First-principles data

We ran DFT-r2SCAN on Hf₃Ge₂ (P4/mbm) and found that its density is 12.06 g/cm³, its energy above competing phases is -13 meV/atom, its cohesive energy is 6.13 eV/atom and its states at Fermi level is 0.61 per eV per atom.
We ran r²SCANh on PbTiO₃ (P6₃mc) and found that its computed band gap is 3.3 eV.
We ran r²SCAN+rVV10 on PbSe₂ (I4/mcm) and found that its density is 7.56 g/cm³ and its cohesive energy is 3.25 eV/atom.
We ran Boltzmann equation in PET-MAD, on a structure that the potential relaxed and DFT didn't on Cs₂BaSiTe₄ (P2₁2₁2₁) (temperature: 300) and found that its mean lattice thermal conductivity at 300 K by the Boltzmann equation in a learned potential is 0.23 W/(m K), its lattice thermal conductivity in its best direction at 300 K by the Boltzmann equation in a learned potential is 0.23 W/(m K), its lattice thermal conductivity in its worst direction at 300 K by the Boltzmann equation in a learned potential is 0.22 W/(m K), its ratio of the best direction's lattice thermal conductivity to the worst's at 300 K by the Boltzmann equation in a learned potential is 1.04, its mean lattice thermal conductivity with one isotope of each element at 300 K by the Boltzmann equation in a learned potential is 0.23 W/(m K) and its mean width of the phonons, as a share of their frequency, at 300 K by the Boltzmann equation in a learned potential is 5.42 %.
When AlB₂ (Immm) is calculated with DFT-r2SCAN, the formation energy is 0.0 eV per atom. Experiment gives AlB2 (P6/mmm) a formation enthalpy of -66.94 kJ/mol, or -0.2313 eV/atom (298 K).
When CdIn₂SnO₆ (R3) is calculated with DFT-HSE06, the formation energy is -1.5 eV per atom.
When Y₂AsN (R-3m) is calculated with DFT-r2SCAN, the density is 5.77 g/cm³, the energy above competing phases is 226 meV/atom, the cohesive energy is 5.64 eV/atom and the states at Fermi level is 0.12 per eV per atom.
When Cu₂SCl (Pmn2₁) is calculated with DFT-r2SCAN, the density is 4.32 g/cm³, the cohesive energy is 3.47 eV/atom and the states at Fermi level is 0.658 per eV per atom.
When MnFeAl₂ (I4/mmm) is calculated with DFT-r2SCAN, the formation energy is -0.3 eV per atom.
We ran r²SCAN+U on MgMnPt2O6 (R3) and found that its volume is 11 Å³ per atom.
We ran DFT-PBEsol on the (111) surface plane of Mg₃Ag (Pm-3m) and found that its work function is 4.0 eV.
When Cu₃BS₄ (I-42m) (spin-orbit: if heavy) is calculated with DFT-r2SCAN, the resistivity at 300 K of a square wire 8 nm wide in r2SCAN, with any correction for spin-orbit coupling is 50.2 μΩ cm.